Computed values

Within PET-MAD-S 1.6 (machine-learned potential), Au2Nb2Ta [I4/mmm] (remark: without LO-TO splitting) is found to have a highest zone-center phonon of 189 cm⁻¹.

Within rVV10+U+SOC, ErPt3 [Pm-3m] is found to have a magnetic moment of 0.72 μB per atom.

Within SevenNet-l3i5 (machine-learned potential), Cd5SSeTe3 [R3m] (R3m order with 14% unlike pairs) is found to have a volume of 32.9 Å³ per atom.

HgPb4Te5 [I4/mmm] (ε_biax = -1% in the (001) plane) was studied in r²SCAN, where its lattice constant a equals 4.538 Å, its lattice constant c equals 32.21 Å, its density equals 8.349 g/cm³, its mean distance to the nearest neighbour equals 3.165 Å, its shortest distance from Pb to its first shell of neighbours equals 3.165 Å and its longest distance from Pb to its first shell of neighbours equals 3.294 Å.

Within SevenNet-l3i5 (machine-learned potential), RbBrF [I4/mmm] is found to have a volume of 28.6 Å³ per atom.

Within GAM, ordered Zn0.5Cd0.5S0.5Se0.25Te0.25 [Aem2] is found to have an electron effective mass of 0.11 electron masses.

P4SSc5 [I4/mmm] was studied in PET-OMat-S (machine-learned potential), where its lowest optical phonon at the zone centre (negative if imaginary) equals 84.06 cm⁻¹.

ordered Cs0.5Rb0.5CdSb0.5As0.5 [Imm2] was studied in r²SCAN, where its computed band gap equals 0.17 eV.

Rb2KNb3O9 [P3m1] (at 12 GPa) was studied in GGA-PBEsol, where its volume equals 12.3 Å³ per atom.

CoHfIrSc [F-43m] (ε_biax = -2% in the (110) plane) was studied in GGA-PBEsol, where its computed band gap equals 0.00 eV.

Within SevenNet-l3i5 (machine-learned potential), LaMnP2Ru [F222] is found to have a formation energy of -0.96 eV per atom.

MnS6Y2Zr [R3] (ε_biax = -0.8% in the (10-10) plane) was studied in PET-OMat-S (machine-learned potential), where its energy relative to the unstrained cell equals 0.751 meV/atom and its mean in-plane stress, positive in tension equals -0.652 GPa.

CV2 [Pbcn] (under an applied pressure of 10 GPa) was studied in vdW-DF-C09, where its density of states within about 0.4 eV of the Fermi level equals 0.625 states/eV per atom.

CLiNO [R3m] was studied in G0W0+BSE, where its binding energy of the lowest direct exciton equals 2.514 eV, its energy of the lowest bright exciton equals 6.421 eV and its refractive index at 589 nm with excitons equals 1.605.

Al3Pt2Rh [P4/mmm] was studied in AM05, where its computed band gap equals 0.00 eV.

Sn3CdS2Se2 [R-3m] was studied in GGA-PBEsol (remark: doubtful: the gap is so narrow that the bands may be crossed or inverted), where its computed smallest direct gap equals 0.040 eV.

Measurements on unstrained SnSe2 (trigonal, P-3m1) find a density of 6.01 g/cm³. stannic selenide [R-3m] (+1% uniaxial strain parallel to [11-20]) was studied in HSE06+D3, where its lattice constant c equals 19.38 Å, its density equals 5.607 g/cm³, its mean distance to the nearest neighbour equals 2.691 Å, its shortest distance from Se to its first shell of neighbours equals 2.691 Å, its longest distance from Se to its first shell of neighbours equals 2.707 Å and its mean transverse strain equals -0.281 %.

Within r²SCAN, ordered Zn0.4Cd0.6Se0.1S0.1Te0.8 [P1] (ε_biax = -0.5% in the (001) plane) is found to have a hole mass (harmonic mean over directions) of 0.233 m_e, an energy relative to the unstrained cell of 0.391 meV/atom and a mean in-plane stress, positive in tension of -0.320 GPa.

Experimentally, Kr (Fm-3m) has a density of 2.826 g/cm³ (fcc, solid) and a = 5.71 Å (fcc). Within r2SCAN+D3(BJ), fcc Kr [Fm-3m] is found to have a density of 3.004 g/cm³, a mean distance to the nearest neighbour of 4.031 Å, a lattice constant a of 5.701 Å and a mean distance from the Kr site to its 12 nearest neighbours of 4.031 Å.

Within GGA-PBEsol, CrTi7 [I4/mmm] (remark: without LO-TO splitting) is found to have a highest zone-center phonon of 268 cm⁻¹.

Ag3InSe2 [R32] was studied in HSE, where its density of states within about 0.2 eV of the Fermi level equals 0.057 states/eV per atom.

Within r²SCAN, ordered Sb0.5P3.5Al3 [R3m] is found to have a density of 2.736 g/cm³, a mean distance to the nearest neighbour of 2.385 Å, a lattice constant a of 3.877 Å, a lattice constant c of 70.00 Å and a mean distance from the Sb site to its 4 nearest neighbours of 2.738 Å.

AuCu2Li [I-4m2] (ε_biax = +0.8% in the (110) plane) was studied in r²SCAN, where its density of states within about 0.2 eV of the Fermi level equals 0.251 states/eV per atom, its mean Fermi velocity equals 10.24 10⁵ m/s, its energy relative to the unstrained cell equals 1.029 meV/atom and its mean in-plane stress, positive in tension equals 1.566 GPa.

Within WC, dithallium selenide [P-3m1] is found to have a density of states within about 0.2 eV of the Fermi level of 0.068 states/eV per atom.